Calculated properties

Crystal & Space group & Method & ΔE_mix vs. P3121 Se and P3121 Te [meV/atom] \\
\hline
Te2Se & C2 & PBE+D3(BJ) & -25.83 \\